Calculated properties

| compound | space group | theory | ratio of a-axis electrical conductivity to relaxation time at 300 K without doping [×10¹⁸ per Ω m s] | ratio of a-axis electrical conductivity to relaxation time at 600 K without doping [×10¹⁸ per Ω m s] | ratio of a-axis electrical conductivity to relaxation time at 900 K without doping [×10¹⁸ per Ω m s] | ratio of b-axis electrical conductivity to relaxation time at 300 K without doping [×10¹⁸ per Ω m s] | ratio of b-axis electrical conductivity to relaxation time at 600 K without doping [×10¹⁸ per Ω m s] | ratio of b-axis electrical conductivity to relaxation time at 900 K without doping [×10¹⁸ per Ω m s] |
|---|---|---|---|---|---|---|---|---|
| La3SbN2 | Pmmn | HSE06 + spin-orbit coupling | 0.022 | 0.65 | 2.6 | 0.0027 | 0.058 | 0.18 |